First-principles data

- MgAg on F-terminated diamond(111): r²SCAN specific interface energy γ<sub>i</sub> -4.79 J/m2
- cubic BN(110) deposited on CoSi<sub>2</sub>(110): r²SCAN+rVV10 (remark: this method missed its lab check) out-of-plane static dielectric constant of the film material (bulk value) 6.94, surface-normal component of the film material's bulk electronic dielectric tensor 4.47
- interfacial germanium impurity on silicon lattice sites, epitaxial CoSi<sub>2</sub>(111) on Si(111), type A, 1.95×10¹⁴ atoms/cm²: HSE (remark: the contact is strongly strained; an idealized interface; the same calculation in r2SCAN failed its lab check) dopant segregation energy (interface minus Si bulk) 0.00 eV, energy of segregation to the interface from within CoSi<sub>2</sub> -0.57 eV, ΔE for impurity transfer (bulk Si → bulk CoSi<sub>2</sub>) 0.57 eV
- BaBr<sub>2</sub>(001) deposited on cubic ZrO<sub>2</sub>(111): r²SCAN+rVV10 work of separation 0.51 J/m2, shortest nearest-neighbor distance across the interface 2.55 Å, interfacial dipole -0.22 eV
- interface of AlGaN (Al content 6.25%) with InGaN (In content 12.5%), pseudomorphic on GaN(10−10): HSE06 + SOC band offset CBM(In<sub>0.125</sub>Ga<sub>0.875</sub>N) − CBM(Al<sub>0.0625</sub>Ga<sub>0.9375</sub>N) -0.367 eV, calculated band gap of Al<sub>0.0625</sub>Ga<sub>0.9375</sub>N 3.323 eV, calculated band gap of In<sub>0.125</sub>Ga<sub>0.875</sub>N 2.769 eV
- ZnTe(110) covered by SrMg(110): r²SCAN+rVV10 with HSE06 band edges (remark: this method failed a lab check: a barrier's change between two metals on one substrate) Schottky barrier Φ<sub>n</sub> 0.97 eV, Schottky barrier Φ<sub>p</sub> 1.07 eV
- BaSe<sub>3</sub>(001) deposited on La<sub>2</sub>Zr<sub>2</sub>O<sub>7</sub>(110): r²SCAN+rVV10 work of separation 0.35 J/m2, shortest nearest-neighbor distance across the interface 2.45 Å, interfacial dipole 0.99 eV
- Nb<sub>3</sub>Ga<sub>2</sub> on a Ge(100) substrate: r²SCAN with HSE06 band edges (remark: this method failed its lab check) Schottky barrier Φ<sub>n</sub> 0.57 eV, Schottky barrier Φ<sub>p</sub> 0.09 eV